First-principles data

| Compound | Symmetry | System | Functional | Remark | Result |
|---|---|---|---|---|---|
| (0001) ilmenite-type magnesium metagermanate surface | R-3, No. 148 | d_slab = 4.6 Å | HSE06@PBE | - | electron affinity χ 1.57 eV |
| Ga2Al2GeO8 | C2/m, No. 12 | Va_O[0] center (next to 1 Ga and 2 Ge), 26-atom simulation cell, with respect to the elemental phases | vdW-DF-cx | doubtful: it includes the strain energy of another functional's geometry | formation enthalpy 4.40 eV |
| Cs3RbIrCuC4 | P3m1 | - | PBE | doubtful: it includes the strain energy of another functional's geometry | ΔHf 0.14 eV/atom |
| ZnPS3 | C2/m, No. 12 | Se_S center (site 1 of 2), substitution level 1/18 | rev-vdW-DF2 | - | lattice parameter a 5.981 Å; unit-cell edge length b 10.37 Å; cell length c 6.737 Å; avg. dopant–NN distance 2.210 Å; relative change in mean atomic volume 1.006 % |
| ordered ZrSe1.5S0.5 | Cm, No. 8 | 2D form, 2L | r2SCAN | - | theoretical Eg (direct) 0.702 eV |
| Si2Ge | Pm, No. 6 | - | GFN1-xTB (tight binding) | - | V/N 21.7 Å^3/atom |
| SiC | P63/mmc | (10-10) surface, 12.5 Å film | PBE | - | average DOS within approximately ±0.2 eV of the Fermi level 0.374 states/eV per atom |
| Au2CuSn3 | P-3m1 | (10-10) surface, 11.1 Å film | PBEsol | - | average DOS within approximately ±0.2 eV of the Fermi level 0.470 states/eV per atom |